DFT results

Task: estimate the DD-PBE0 on HSE06 geometries result for H in an interstitial position next to Ga on the Al site (H(i)–Ga(Al)) in w-aluminium nitride (charge 0, spin 1/2, about Cs symmetry, nucleus: N with 4 Al at 1.88 to 1.93 Å and 1 H at 2.11 Å, 2.11 Å from the atom with the most spin) (remark: this charge is never the stable one).
Answer: isotropic hyperfine parameter A_iso of ¹⁴N 12.8 MHz, ¹⁴N anisotropic hyperfine constant b (A∥ = a + 2b) 3.58 MHz, ¹⁴N nuclear quadrupole coupling constant 0.19 MHz and N↑ − N↓ in the atom's Voronoi cell 0.064 electrons

Q: What does r²SCAN on HSE06 geometries give for Al on Ga's site next to interstitial F in wurtzite GaN (space group P63mc) (charge 0, spin 1/2, about Cs symmetry, nucleus: N with 4 Ga at 1.93 to 1.97 Å, 2.69 Å from the atom with the most spin) (remark: this charge is never the stable one; in a test radical the isotropic part was over 25% off the all-electron value)?
A: The isotropic hyperfine parameter A_iso of ¹⁴N is 17.9 MHz and the ¹⁴N anisotropic hyperfine constant b (A∥ = a + 2b) is 4.66 MHz.